{"formula": "La2MgSi3", "sg": "Fmmm", "xc": "r2SCAN", "DOS at the Fermi level [per eV per atom]": 0.29}